{"formula": "a bilayer of H-MoSTe (Te-Mo-S from the bottom) on WSe2 in AbA CbC stacking", "case": "sites lettered from the bottom, anions in capitals, strained to a common lattice", "xc": "optB86b-vdW", "remark": "not checked against measurements", "out-of-plane potential difference (top minus bottom, in vacuum) [mV]": -1352.9, "interlayer shear mode of rigid layers [1/cm]": 8.2, "rigid-layer breathing mode frequency [1/cm]": 24.5}
{"formula": "5-layer stack of WS2 in AbA BcB AbA BcB CbC stacking", "case": "stacking listed bottom to top, anions in uppercase", "xc": "HSE06-D3(BJ) on r2SCAN+rVV10 geometries", "remark": "not checked against measurements", "out-of-plane potential difference (top minus bottom, in vacuum) [mV]": -48.5, "out-of-plane polarization P_2D (positive upward) [pC/m]": -0.429}
{"formula": "5-layer stack of WSe2 in AbA BcB CbC AcA CaC stacking", "case": "stacking listed bottom to top, anions in uppercase", "xc": "HSE06-D3(BJ) on r2SCAN+rVV10 geometries", "remark": "not checked against measurements", "out-of-plane potential difference (top minus bottom, in vacuum) [mV]": 0.6, "out-of-plane polarization P_2D (positive upward) [pC/m]": 0.005}
{"formula": "α-In2Se3/α-In2Se3 bilayer (top layer fourfold side up, bottom layer fourfold side down, stacking AbBcA BaCcB)", "case": "+2% equibiaxial strain, bottom-up stacking notation, uppercase anions", "xc": "HSE06-D3(BJ) on r2SCAN+rVV10 geometries", "remark": "not checked against measurements", "out-of-plane potential difference (top minus bottom, in vacuum) [mV]": 10.6}
{"formula": "a parallel bilayer of GaSe-type AlS on H-MoTe2 in AbA CaaC stacking", "case": "sites lettered from the bottom, anions in capitals, strained to a common lattice", "xc": "optB86b-vdW", "remark": "not checked against measurements", "out-of-plane potential difference (top minus bottom, in vacuum) [mV]": 45.6, "interlayer shear mode of rigid layers [1/cm]": 15.9, "rigid-layer breathing mode frequency [1/cm]": 32.2}
{"formula": "bilayer of WSSe (Se-W-S from the bottom) on MoSSe (S-Mo-Se from the bottom) midway between AbA BaB and AbA CbC stacking", "case": "stacking sequence read from the bottom up, capital letters denote anions, lattice-matched by strain", "xc": "HSE06-D3(BJ) on r2SCAN+rVV10 geometries", "remark": "not checked against measurements", "out-of-plane potential difference (top minus bottom, in vacuum) [mV]": 56.8}
{"formula": "a 5-layer stack of MoS2 in AbA CaC AbA BaB AcA stacking", "case": "sites lettered from the bottom, anions in capitals", "xc": "HSE06-D3(BJ) on r2SCAN+rVV10 geometries", "remark": "not checked against measurements", "out-of-plane potential difference (top minus bottom, in vacuum) [mV]": -51.9, "out-of-plane polarization P_2D (positive upward) [pC/m]": -0.460}
{"formula": "a 3-layer stack of MoSe2 in AbA CaC AbA stacking", "case": "sites lettered from the bottom, anions in capitals", "xc": "HSE06-D3(BJ) on r2SCAN+rVV10 geometries", "remark": "not checked against measurements", "out-of-plane potential difference (top minus bottom, in vacuum) [mV]": 0.0, "out-of-plane polarization P_2D (positive upward) [pC/m]": 0.000}
{"formula": "parallel bilayer GaSe with AbbA BccB stacking", "case": "stacking listed bottom to top, anions in uppercase", "xc": "r2SCAN+rVV10", "remark": "not checked against measurements", "out-of-plane potential difference (top minus bottom, in vacuum) [mV]": -17.7, "difference in mean electrostatic potential at the atomic sites (upper layer minus lower) [mV]": -18.4, "sheet density of electrons donated by the lower layer to the upper layer [×10¹² cm⁻²]": 0.66}
{"formula": "0°-aligned H-MoTe2 homobilayer with the top layer's anions over the bottom layer's cations (AbA BcB)", "case": "-2% equibiaxial strain, bottom-up stacking notation, uppercase anions", "xc": "optB86b-vdW", "remark": "not checked against measurements", "out-of-plane potential difference (top minus bottom, in vacuum) [mV]": -45.4, "interlayer shear mode of rigid layers [1/cm]": 15.4, "rigid-layer breathing mode frequency [1/cm]": 24.0, "K-point splitting of the top two valence bands [meV]": 54, "difference in mean electrostatic potential at the atomic sites (upper layer minus lower) [mV]": -41.8}
{"formula": "antiparallel bilayer of HfSe2 on ZrSe2 midway between AbC AcB and AbC BaC stacking", "case": "stacking sequence read from the bottom up, capital letters denote anions, lattice-matched by strain", "xc": "HSE06-D3(BJ) on r2SCAN+rVV10 geometries", "remark": "not checked against measurements", "out-of-plane potential difference (top minus bottom, in vacuum) [mV]": 22.7}
{"formula": "parallel bilayer of ZrSe2 on GaSe in AbbA AbC stacking", "case": "stacking sequence read from the bottom up, capital letters denote anions, lattice-matched by strain", "xc": "HSE06-D3(BJ) on r2SCAN+rVV10 geometries", "remark": "not checked against measurements", "out-of-plane potential difference (top minus bottom, in vacuum) [mV]": -115.5}
{"formula": "parallel bilayer of Bi2Se3 on InSe in AbbA AbCaB stacking", "case": "stacking sequence read from the bottom up, capital letters denote anions, lattice-matched by strain", "xc": "rev-vdW-DF2", "remark": "not checked against measurements", "out-of-plane potential difference (top minus bottom, in vacuum) [mV]": -26.2}
{"formula": "an antiparallel bilayer of GaSe-type AlTe on InSe in AbbA AccA stacking", "case": "sites lettered from the bottom, anions in capitals, strained to a common lattice", "xc": "rev-vdW-DF2", "remark": "not checked against measurements", "out-of-plane potential difference (top minus bottom, in vacuum) [mV]": 121.8}
{"formula": "an antiparallel bilayer of SnS2 on H-MoTe2 in AbA BaC stacking", "case": "sites lettered from the bottom, anions in capitals, strained to a common lattice", "xc": "rev-vdW-DF2 in Quantum ESPRESSO on VASP's geometries", "remark": "not checked against measurements; rough, as the gap is nearly or fully closed", "out-of-plane potential difference (top minus bottom, in vacuum) [mV]": -243.7}
{"formula": "WSSe-on-WSe2 heterobilayer in AbA BaB registry (Se-W-S with Se at the interface)", "case": "stacking sequence read from the bottom up, capital letters denote anions, lattice-matched by strain", "xc": "HSE06-D3(BJ) on r2SCAN+rVV10 geometries", "remark": "not checked against measurements", "out-of-plane potential difference (top minus bottom, in vacuum) [mV]": -733.1}
{"formula": "bilayer of WSSe (S-W-Se from the bottom) in AbA CbC stacking", "case": "stacking listed bottom to top, anions in uppercase", "xc": "rev-vdW-DF2", "remark": "not checked against measurements", "out-of-plane potential difference (top minus bottom, in vacuum) [mV]": 1350.2, "interlayer shear mode of rigid layers [1/cm]": 11.3, "rigid-layer breathing mode frequency [1/cm]": 25.2}
{"formula": "antiparallel two-layer stack with ZrS2 below, SnS2 above and atomic planes ordered AbC BaC from the bottom up", "case": "stacking sequence read from the bottom up, capital letters denote anions, lattice-matched by strain", "xc": "optB86b-vdW", "remark": "not checked against measurements", "out-of-plane potential difference (top minus bottom, in vacuum) [mV]": -44.3, "interlayer shear mode of rigid layers [1/cm]": 15.4, "rigid-layer breathing mode frequency [1/cm]": 35.6}
{"formula": "stack of MoS2, WS2 and WS2 (bottom to top) in AbA BaB CbC stacking", "case": "stacking sequence read from the bottom up, capital letters denote anions, lattice-matched by strain", "xc": "HSE06-D3(BJ) on r2SCAN+rVV10 geometries", "remark": "not checked against measurements", "out-of-plane potential difference (top minus bottom, in vacuum) [mV]": 72.5, "out-of-plane polarization P_2D (positive upward) [pC/m]": 0.642}
{"formula": "two-layer SnSe2 with antiparallel alignment and atomic planes ordered AbC AcB from bottom to top", "case": "-2% equibiaxial strain, bottom-up stacking notation, uppercase anions", "xc": "optB86b-vdW", "remark": "not checked against measurements", "out-of-plane potential difference (top minus bottom, in vacuum) [mV]": 23.9, "interlayer shear mode of rigid layers [1/cm]": 17.1, "rigid-layer breathing mode frequency [1/cm]": 26.6, "difference in mean electrostatic potential at the atomic sites (upper layer minus lower) [mV]": 28.9}
{"formula": "antiparallel two-layer stack with HfSe2 below, PtSe2 above and atomic planes ordered AbC AcB from the bottom up", "case": "stacking sequence read from the bottom up, capital letters denote anions, lattice-matched by strain", "xc": "HSE06-D3(BJ) on r2SCAN+rVV10 geometries", "remark": "not checked against measurements", "out-of-plane potential difference (top minus bottom, in vacuum) [mV]": -36.2}
{"formula": "a 3-layer stack of MoSi2N4 in AbBcBbA BcCaCcB AbBcBbA stacking", "case": "sites lettered from the bottom, anions in capitals", "xc": "HSE06-D3(BJ) on r2SCAN+rVV10 geometries", "remark": "not checked against measurements", "out-of-plane potential difference (top minus bottom, in vacuum) [mV]": 0.0, "out-of-plane polarization P_2D (positive upward) [pC/m]": 0.000}
{"formula": "H-WSTe/WSe2 heterobilayer with AbA CaC stacking (top layer S-W-Te from the bottom up)", "case": "stacking sequence read from the bottom up, capital letters denote anions, lattice-matched by strain", "xc": "rev-vdW-DF2", "remark": "not checked against measurements", "out-of-plane potential difference (top minus bottom, in vacuum) [mV]": 1411.5, "interlayer shear mode of rigid layers [1/cm]": 14.4, "rigid-layer breathing mode frequency [1/cm]": 26.2}
{"formula": "parallel bilayer of PtS2 on HfS2 in AbC CaB stacking", "case": "stacking sequence read from the bottom up, capital letters denote anions, lattice-matched by strain", "xc": "optB86b-vdW", "remark": "not checked against measurements", "out-of-plane potential difference (top minus bottom, in vacuum) [mV]": 80.6}